| Crystal | Symmetry | System | Functional | Result |
|---|---|---|---|---|
| Al4AsSb3 | P-4m2, tetragonal | -1% strain applied along the [100] axis | r2SCAN | minimum optical phonon frequency ω_min at the Γ point (imaginary modes negative) 62.85 cm-1; directionally averaged lattice thermal conductivity κL at room temperature 40.48 W m-1 K-1; phonon thermal conductivity perpendicular to the c-axis at room temperature 43.56 W m-1 K-1; c-axis lattice thermal conductivity at room temperature 34.34 W m-1 K-1; lattice thermal conductivity (κxx + κyy + κzz)/3 at room temperature with one isotope per element 41.73 W m-1 K-1 |
| YScNi2Al4 | Amm2 | - | LDA | average DOS within approximately ±0.2 eV of the Fermi level 0.487 states/eV per atom |